Computed values

Within SCAN, BST50 (space group P4/mmm) is found to have a theoretical electronic band gap of 2.15 eV. Experiment gives Ba0.5Sr0.5TiO3 (alloy, Pm-3m) an optical gap of 3.05 eV (film, spin-coated at 5500 rpm on Si(100), annealed 850 C, reflectance Tauc plot).
Within PBE+D3(BJ), Mo3ReS5Se3 (space group Pm) is found to have a volume per atom of 18.1 Å³ per atom.
HfZr3O8 (space group P-42m) was studied in GW (G0W0@PBE), where its theoretical electronic band gap equals 5.70 eV.
Within PW91, La4Mn3NiSi4 (space group Pmm2) is found to have a near-Fermi-level density of states (DOS, window half-width ≈ 0.4 eV) of 0.896 states/eV per atom, a spin polarisation near the Fermi level of -35.35 % and a highest spin moment of any atom of 1.698 Bohr magnetons.
Within PBE+D3(BJ), BiTaTe4 (space group Pmn21) (+0.8% biaxial strain in the (001) plane) is found to have a strain energy per atom of 0.565 meV atom⁻¹ and a mean in-plane stress σ∥ (positive = tensile) of 0.419 GPa.
Within HSE06@PBE, GaAlN2 (space group R3m) (pressure: 0.5 GPa) is found to have a theoretical electronic band gap of 3.83 eV.
Within PBE, a freestanding sheet of WMoS2Te2 (+1% in-plane biaxial strain) (remark: doubtful) is found to have a CBM depth below vacuum of 4.94 eV.
Within r²SCAN, Sn2SbCl (space group P-6m2) is found to have a bulk modulus of 38 GPa.